First-principles data

Q: What does optB86b-vdW give for a sheet of Hf2PSe2 (space group R-3m) (1 layer) (remark: doubtful)?
A: The vacuum work function is 5.2 eV.

Q: What does DFT-r2SCAN give for a neutral Al vacancy (6-fold site) in Rh2Al3 (space group P-3m1) (30-atom cell)?
A: The mean density of states in a window of roughly ±0.4 eV centred on EF is 0.484 states/eV per atom.

Q: What does HSE06+D3(BJ) give for neutral Vac_{S} (next to 2 Ti and 1 V) in MoTiV2S8 (space group Pmm2, #25) (simulation box of 24 atoms)?
A: The mean density of states in a window of roughly ±0.4 eV centred on EF is 0.139 states/eV per atom, the spin polarisation in the vicinity of the Fermi level is 1.60 %, the M_tot per cell is 3.505 μ_B and the largest local spin magnetic moment μ_spin is 1.298 μ_B.

Q: What does TM give for As_{Sn} in SnMn3 (space group P6_3/mmc, #194) (substituted fraction x = 1/6)?
A: The mean density of states in a window of roughly ±0.4 eV centred on EF is 0.835 states/eV per atom, the spin polarisation in the vicinity of the Fermi level is 11.71 %, the M_tot per cell is 30.08 μ_B and the largest local spin magnetic moment μ_spin is 1.804 μ_B.

Q: What does DFT-HSE06 give for PtPd2Ag6 (space group C2/m) (remark: doubtful: it includes the strain energy of another functional's geometry)?
A: The formation enthalpy is -0.1 eV atom⁻¹.

Q: What does DFT-PBEsol give for Se substituting for Ru in RuO2 (space group Pa-3) (1 in 8)?
A: The energy of substitution is 2.5 eV.

Q: What does DFT-r2SCAN give for the PtY2(001) surface (space group Pnma, #62) (d_slab = 4.4 Å)?
A: The vacuum work function is 2.6 eV.

Task: estimate the PET-MAD-S 1.6 (machine-learned potential) result for Cd5S3Te2 (space group R3m, #160).
Answer: frequency of the lowest Γ-point optical mode (negative values denote imaginary frequencies) 23.02 1/cm

Q: What does DFT-r2SCAN give for the InPtSr(10-10) surface (space group P-62m, #189) (d_slab = 6.6 Å) (remark: doubtful)?
A: The mean density of states in a window of roughly ±0.2 eV centred on EF is 0.425 states/eV per atom.

Task: estimate the PET-OMAD-S (machine-learned potential) result for AlAgZr (space group P-62m, #189).
Answer: incompressibility 118 GPa

Task: estimate the DFT-PBEsol result for the Pt3Co7(100) surface (space group C2/m, #12) (d_slab = 12.8 Å).
Answer: specific surface energy 2.6 J/m2

Task: estimate the DFT-HSE06 result for neutral Li_{i} in CdBeGe2As4 (space group I-4, #82) (32-atom host supercell, chemical potentials taken from the elemental phases) (remark: doubtful: it includes the strain energy of another functional's geometry).
Answer: formation enthalpy 0.2 eV

Q: What does MS0 give for Bi_{Sb} in AuZr3Hf3Sb2 (space group P31m, #157) (substituted fraction x = 1/6)?
A: The mean density of states in a window of roughly ±0.4 eV centred on EF is 0.624 states/eV per atom.

Task: estimate the r2SCAN+SOC result for Sn substituting for Al (site 1 of 2) in Al4Hf2ZrC6 (space group R-3m) (1 in 16).
Answer: mean density of states in a window of roughly ±0.4 eV centred on EF 0.112 states/eV per atom

Task: estimate the r2SCAN0 result for Cu_{Ag} (site 1 of 3) in InAg4Y3S8 (space group C2/m, #12) (substituted fraction x = 1/8).
Answer: computed largest eigenvalue gap in the neighborhood of the Fermi level 2.892 eV and computed HOMO-LUMO gap 2.892 eV

Task: estimate the DFT-HSE06 result for neutral In_{Al} (site 2 of 4) in Al4GaIn3As8 (space group Pm, #6) (simulation box of 32 atoms).
Answer: computed largest eigenvalue gap in the neighborhood of the Fermi level 1.516 eV and computed HOMO-LUMO gap 1.516 eV

Q: What does DFT-r2SCAN give for neutral Rh_{Al} in AlRh5Sc2B2 (space group P4/mbm, #127) (simulation box of 40 atoms)?
A: The average outward movement of the atoms coordinating the defect site is 0.016 Å and the largest displacement magnitude among host-lattice atoms is 0.047 Å.

Q: What does HISS give for the TiNiLa2O6(11-20) surface (space group R-3, #148) (d_slab = 11.1 Å) (remark: not the ground state)?
A: The largest local spin magnetic moment μ_spin is 1.757 μ_B.

Q: What does DFT-PBEsol give for Al3IrTa2 (space group P6_3/mmc, #194)?
A: The mean density of states in a window of roughly ±0.4 eV centred on EF is 0.517 states/eV per atom.

Q: What does DFT-r2SCAN give for NiPd3Co3 (space group R3m, #160)?
A: The formation enthalpy is 0.1 eV atom⁻¹.

Q: What does DFT-r2SCAN give for CoZn3F8 (space group C2/m, #12)?
A: The magnetization M is 0.2 Bohr magnetons per atom.

Q: What does DFT-PBEsol give for a neutral Hg vacancy (site 2 of 2) in PbCd2Hg2Se5 (space group P1) (30-atom cell)?
A: The computed largest eigenvalue gap in the neighborhood of the Fermi level is 0.865 eV and the computed HOMO-LUMO gap is 0.032 eV.

Q: What does r2SCAN+SOC give for Mg_{Ag} in AgRuLa2C (space group P4/mmm, #123) (substituted fraction x = 1/6)?
A: The mean density of states in a window of roughly ±0.4 eV centred on EF is 0.496 states/eV per atom.

Task: estimate the OFR2 result for Ga_{Co} (12-fold site) in Al5Co2 (space group P6_3/mmc, #194) (substituted fraction x = 1/8) (remark: doubtful: it includes the strain energy of another functional's geometry).
Answer: energy of substitution 2.6 eV